Calculated properties

Q: What does r2SCAN shifted to the HSE06 gap give for SnGe4O9 (C2, #5)?
A: The n (λ = 589 nm, E at 24° to c) is 1.91, the real part of the refractive index for E ∥ b at 589 nm is 1.94 and the principal refractive index at 589 nm (49° from a) is 1.97.